First-principles data

compound & system & method & remark & Ti 2p3/2 BE (vs. E$_F$, one-point calibration to experiment) [eV] \\
\hline
clean C54 TiSi$_2$(001) surface & surface Ti atom (bonded to H and 8 Si; 0.1 Å below the adsorbate-free surface's top heavy atom) beside intact adsorbed W(NtBu)2(NMe2)2, surface concentration Γ = 0.64 nm⁻² & r²SCAN ΔSCF on r²SCAN+rVV10 geometries & its lab check passed, but had no case like this; the thin slab distorts; the surface is metastable, as it has a lower form; partly dissociated, with a bond stretched by over 18%; its calibration, in a metal, may not carry over; a bond of the surface opens & 453.58 \\